First-principles data

At the r2SCAN+rVV10 level, a regular Al-O bond near the interface of Al2O3 on Ga-terminated GaAs(001) (1.2 Å into the amorphous Al2O3 from interface 1, the upper cation-terminated (001) face of GaAs against Al2O3, total charge 0, reaction: Al-O + HF → Al-F + H-O) (remark: one path at one site in one model; the bonds that change differ from those named; may include a change elsewhere in the stack; not checked against measurements) shows an E_TS relative to neutral site + HF(g) of 0.44 eV and an E_FS relative to neutral site + HF(g) of -1.11 eV. According to ωB97M-V//ωB97X-D3(BJ), gaseous FCN (name: cyanogen fluoride) has a proportion of N 2p character in the extra electron's orbital in the optimised anion structure of 30 %, a proportion of C 2s character in the extra electron's orbital in the optimised anion structure of 24 %, a proportion of F 2p character in the extra electron's orbital in the optimised anion structure of 18 %, a proportion of C 2p character in the extra electron's orbital in the optimised anion structure of 18 %, a share of the attached electron's orbital in the relaxed anion not accounted for by the isolated atoms' occupied shells of 8 % and a r_rms (added-electron orbital, anion at its optimized geometry) of 1.6 Å.